Simulation summary

PBEsol on r2SCAN geometries predicts that dissolved Ni in TaSi2 (P6222) (rich limits set by the pure elements or spontaneous vacancies, ignoring other compounds) (remark: the same calculation in r2SCAN missed its lab check) has an activation energy for Si-vacancy-mediated diffusion at equilibrium under Ta-rich conditions, referenced to the most stable site of 2.67 eV and an activation energy for Si-vacancy-mediated diffusion at equilibrium under Si-rich conditions, referenced to the most stable site of 3.69 eV.
optB86b-vdW on r2SCAN geometries gives Ga impurity in nickel monosilicide (Pnma) (Δμi ≤ 0 and vacancy E_f ≥ 0 as the only bounds on the rich limits, no limits from other compounds) (remark: the same calculation in r2SCAN missed its lab check; this route is in doubt) an activation energy for Si-vacancy-mediated diffusion at equilibrium under Ni-rich conditions, referenced to the most stable site of 2.30 eV and an activation energy for Si-vacancy-mediated diffusion at equilibrium under Si-rich conditions, referenced to the most stable site of 3.28 eV.
PBEsol on r2SCAN geometries predicts that La impurity in tungsten silicide (I4/mmm) (Δμi ≤ 0 and vacancy E_f ≥ 0 as the only bounds on the rich limits, no limits from other compounds) (remark: the same calculation in r2SCAN missed its lab check; may not be converged with the cell's size; this route is in doubt) has an activation energy for Si-vacancy-mediated diffusion at equilibrium under W-rich conditions, referenced to the most stable site of 1.18 eV and an activation energy for Si-vacancy-mediated diffusion at equilibrium under Si-rich conditions, referenced to the most stable site of 3.01 eV.
PBEsol on r2SCAN geometries predicts that Li impurity in cobalt disilicide (Fm-3m) (Δμi ≤ 0 and vacancy E_f ≥ 0 as the only bounds on the rich limits, no limits from other compounds) (remark: the same calculation in r2SCAN missed its lab check; this route is in doubt) has an activation energy for Si-vacancy-mediated diffusion at equilibrium under Co-rich conditions, referenced to the most stable site of 4.24 eV and an activation energy for Si-vacancy-mediated diffusion at equilibrium under Si-rich conditions, referenced to the most stable site of 5.97 eV.